DFT results

Task: estimate the DFT-PBEsol result for NaSn3 (Pm-3m).
Answer: density of states within about 0.2 eV of the Fermi energy 0.430 states/eV per atom, VRH shear modulus G 12.89 GPa, E_Hill 35.25 GPa, elastic stiffness c11 57.30 GPa, elastic stiffness c12 37.72 GPa and elastic stiffness c44 15.50 GPa

Task: estimate the DFT-PBEsol result for TaWSi2 (#166).
Answer: density of states within about 0.2 eV of the Fermi energy 0.745 states/eV per atom and average v_F 4.589 10⁵ m/s